DFT results

According to optB86b-vdW, I substituting for S (I_S) (site 3 of 3) in S7SeSn3Ti (R3m, No. 160) (1 in every 14 substituted) (remark: doubtful: it includes the strain energy of another functional's geometry) has a substitution energy of -0.1 eV.
According to DFT (r2SCAN), OZr2 (P-31m, No. 162) has a lattice constant a of 5.629 Å and a lattice constant c of 5.211 Å.
According to optB88-vdW, Bi8PdRh2Zn (I4/mmm, No. 139) has a calculated band gap of 0.0 eV.
According to r²SCAN50, Sb substituting for Mg (Sb_Mg) in chalcopyrite MgP2Si (I-42d, No. 122) (1 in every 16 substituted) has a largest spin moment on one atom of 0.292 μB.
At the optPBE-vdW level, AlAs2In2N (100) (I-4m2, No. 119) (slab thickness = 5.9 Å) (remark: doubtful: it includes the strain energy of another functional's geometry) shows a surface energy of 0.8 J/m².
At the DFT (r2SCAN) level, a neutral Sc-on-Zn antisite (site 1 of 3) in ScAu4Zn3 (P4/mmm) (32-atom cell, from the pure elements) shows a formation energy of -0.4 eV.
At the PET-OMAD-S (machine-learned potential) level, MoP2 (100) (Cmc2_1, No. 36) (slab thickness = 9.4 Å) shows a surface energy of 2.4 J/m².
At the DFT (r2SCAN) level, Nb3W (R-3m, No. 166) shows a lattice constant a of 9.219 Å and a lattice constant c of 2.829 Å.
At the PET-OMat-S+D3(BJ) (machine-learned potential) level, In substituting for Sr in Sr2AlNbO6 (Fm-3m) (1 in 8) shows a substitution energy of 5.8 eV.
At the hybrid DFT (HSE06) level, Ag2SrTe2 (11-20) (P-3m1, No. 164) (slab thickness = 13.9 Å) shows an electron affinity of 2.9 eV.
According to HSE03, a neutral La antisite on the Au site (La_Au) in AuCaCuLa (F-43m, No. 216) (supercell size: 32 atoms) has a density of states within about 0.4 eV of the Fermi level of 0.649 states/eV per atom.
At the DFT-LDA level, AgIn3Zr5 (P6_3/mcm, No. 193) shows a density of states within about 0.4 eV of the Fermi level of 0.934 states/eV per atom.